compound, space group, system, functional, remark, result
orthorhombic Ru5AuGa6 (001), Immm, t_film = 12.7 Å, r2SCAN+rVV10+SOC, doubtful: it includes the strain energy of another functional's geometry, surface energy 2.19 J/m2
cubic MgPtAgGa (110), F-43m, t_film = 11.1 Å, MS-PBEl, -, average DOS within approximately ±0.2 eV of the Fermi level 0.331 states/eV per atom